First-principles data

| Formula | Case | Theory | Remark | Result |
|---|---|---|---|---|
| splitting of adsorbed CH3CH2CHC into adsorbed CH3CHCHC and one hydrogen adatom on the silicon-terminated (210) face of TiSi (axis lengths b < c < a) | - | rev-vdW-DF2 | not checked against measurements | reaction energy for separately adsorbed reactants and products -0.03 eV |
| low-cristobalite SiO2(101) with 4.9 single silanol groups per square nanometre | reaction O-HfCl3* + OH → O-HfCl2(OH)* + Cl (ligand's substitution by a radical; following O-H* + HfCl4 → O-HfCl3* + HCl; the grafted Hf is bonded to one O and one OH of the surface), 1.63 nm² slab cell | RPBE//r²SCAN+rVV10 | not checked against measurements | reaction energy ΔE, separated reactants → separated products -0.50 eV; reaction energy from separated reactants to adsorbed products, before desorption -0.51 eV; energy of desorption of the gaseous product 0.01 eV |
| the reaction Pt(acac)* → Pt(CH3C(O)CHC(CH2)O)* + H* on Pt(111) | acac: acetylacetonate | rev-vdW-DF2 | this method puts whole depositions too far uphill | reaction energy for separately adsorbed reactants and products -0.24 eV |
| reaction Mo(N(CH3)2)4* → Mo(CH3NCH2)(N(CH3)2)3* + H* on Mo(321) | - | rev-vdW-DF2 | this method puts whole depositions too far uphill | reaction energy for separately adsorbed reactants and products -0.79 eV |
| amorphous TiO2 surface with an OH density of 4.1 nm⁻² | reaction O-H* + RuCpEt(CO)2 → O-RuEt(CO)2* + CpH (RuCpEt(CO)2 = dicarbonyl(cyclopentadienyl)(ethyl)ruthenium), lateral cell area: 1.46 nm² | optB88-vdW//r²SCAN+rVV10 | not checked against measurements; one patch of a glass that a learned potential made | ΔEr for forming the adsorbed products from the non-interacting reactants -0.54 eV; overall reaction energy, separated reactants to separated products 0.58 eV; E(separated products) − E(separated reactants), with the surface annealed 0.47 eV; energy required to desorb the gaseous product 1.12 eV |
| PH(ads) → H(ads) + P(ads) on RuSi(110) (CsCl type, Ru/Si termination) | - | rev-vdW-DF2 | not checked against measurements | reaction energy for separately adsorbed reactants and products -0.15 eV |
| the reaction Ir(Cp)* → Ir* + (Cp)* on Si-terminated IrSi(011) (axes b < a < c) | - | rev-vdW-DF2 | this method puts whole depositions too far uphill | reaction energy for separately adsorbed reactants and products 1.33 eV |
| Ru(0001) with a terrace Cl coverage of 1.0 nm⁻² | etch step *RuO2 + *Cl → RuO2Cl(g) (the Ru is an adatom, and takes Cl from the terrace), lateral cell area of 1.01 nm² | r²SCAN+rVV10 | not checked against measurements; a structure isn't fully relaxed | surface reaction energy before product desorption 0.95 eV |